Computed values

Q: What does SCAN+rVV10 give for intermetallic CaMg (space group Cmmm) (remark: doubtful: the cell and its end members may not have kept one structure)?
A: The mixing energy relative to Mg and Ca in the P63/mmc structure is -79.13 meV atom⁻¹.